Computed values

## hydroxyl-terminated α-Al₂O₃(0001) (15.3 μ-OH/nm²), band of the O-H stretch of weakly hydrogen-bonded OH bonded to two Al (the higher in wavenumber of 2 such; one mode per cell) at the reacting site after the step O-SiMe3* + Al2Me6 → O-Al2Me5* + SiMe4 (earlier: SiMe3(NMe2) binds at O-H and loses NMe2 as HNMe2), 1.4 nm² per periodic cell
rev-vdW-DF2 results
remark: not checked against measurements; the product may have lower forms
surface-normal component of the infrared intensity per cell: 28 km/mol

## β-Si₃N₄(101̄0) functionalized with NH₂ at 4.5/nm² and NH at 4.5/nm², band of the antisymmetric N-C stretch of CH3 bonded to N (3 modes per cell) at the reacting site after the step N-H* + Hf(NMe2)4 → N-Hf(NMe2)3* + HNMe2, 1.3 nm² per periodic cell
PBEsol results
remark: not checked against measurements; the product may have lower forms
surface-normal component of the infrared intensity per cell: 21 km/mol